Simulation summary

Rh₃In₂S₂ in #166
functional: mBEEF
E_form: -0.57 eV per atom

SiBiTe3, sheet
functional: DFT-HSE06
electron affinity χ: 3.75 eV

Pb₂SnSTe₂ in #156
functional: PET-OMat-S (machine-learned potential)
V/N: 31.8 Å^3/atom

HfNb₂Sb in #63, tin replacing antimony, 5.56% Sn
functional: DFT-r2SCAN
unit-cell edge length a: 4.378 Å
cell parameter along the b axis: 20.25 Å
unit-cell parameter c: 3.621 Å
average distance from the impurity site to the 9 nearest atoms: 2.923 Å
volume change per atom: 0.037 %